formula; symmetry; system; method; remark; isotropic ¹⁷O hyperfine coupling a [MHz]; axial ¹⁷O hyperfine coupling b (A∥ = a + 2b) [MHz]; quadrupole coupling eQVzz/h of ¹⁷O [MHz]; net spin on the atom (in its Voronoi cell) [electrons]
polar orthorhombic hafnium dioxide; Pca2₁, orthorhombic; oxygen–silicon defect pair (Oᵢ–Si(Hf)), charge -1, spin 1/2, about C1 symmetry, nucleus: O with 1 O at 1.98 Å and 3 Hf at 2.03 to 2.19 Å, 1.98 Å from the atom with the most spin; PBEsol on HSE06 geometries; "this charge is never the stable one; the electron may be partly the host's own"; -41.4; -67.6; -5.66; 0.421